Crystal	Symmetry	Case	Functional	Lowest optical phonon at the zone centre (negative if imaginary) [cm⁻¹]
Pb2CdSn3Se6	C2/m	on the lattice of Pb2CdSn3S6	PET-MAD-S 1.6 (machine-learned potential)	35.20
ordered FeAl1.5Ga0.5	C2, #5	+1% biaxial strain in the (001) plane, other dimensions held	CHGNet 0.3.0 (machine-learned potential)	46.12